{"compound": "lithium vanadium bromide (LiV2Br8)", "space_group": "C2/m, monoclinic", "method": "r2SCAN+U+rVV10", "V magnetic moment [μB]": 1.48}
{"compound": "Pt2CdZn intermetallic", "space_group": "P4/mmm, tetragonal", "method": "DFT-r2SCAN", "unscreened Drude plasma energy [eV]": 7.18, "smallest principal value of unscreened ħω_p [eV]": 6.73, "quasi-static Q_LSPR (−ε1/ε2) at 633 nm": 0.43, "percentage of solar radiation absorbed by an opaque slab [%]": 35, "luminous transmittance of a 10 nm thick film [%]": 30, "hyperbolic window width [eV]": 0.00}
{"compound": "FePd2Cu2 intermetallic", "space_group": "C2/m, monoclinic", "method": "DFT-r2SCAN", "shear elastic modulus [GPa]": 52.7, "elastic modulus [GPa]": 143, "Poisson ratio": 0.36, "ρ [g/cm³]": 10, "bulk modulus −V(∂P/∂V) [GPa]": 173, "universal elastic anisotropy index": 2.3}
{"compound": "copper magnesium scandium selenide (CuMgScSe3)", "space_group": "Cmcm, orthorhombic", "method": "DFT-r2SCAN", "mean Bader charge on copper atoms [e]": 0.27, "mean Bader charge on magnesium atoms [e]": 1.70, "mean Bader charge on scandium atoms [e]": 1.78, "mean Bader charge on selenium atoms [e]": -1.25}